DFT results

Q: What does PBEsol give for a 4-atom manganese cluster supported on bare β-Si₃N₄(0001) (most stable configuration found, no reaction with the surface) (remark: the same calculation in r2SCAN+rVV10 missed its lab check; an atom lies within the surface; its magnetic state differs between methods; the surface is metastable, as it has a lower form; the flat form isn't level)?
A: The energy to detach one atom as an isolated adatom is -0.69 eV.